DFT results

Q: What does HSE03 give for the (110) surface of Hf2Zr2NbN5 in I4mm (9.0 Å film)?
A: The density of states within about 0.2 eV of the Fermi level is 0.212 states/eV per atom.

Q: What does optB86b-vdW give for a W dopant on a Ta site (W_Ta) in HfSeTa in #129 (1/8 substitution) (remark: doubtful: it includes the strain energy of another functional's geometry)?
A: The substitution energy is 0.16 eV.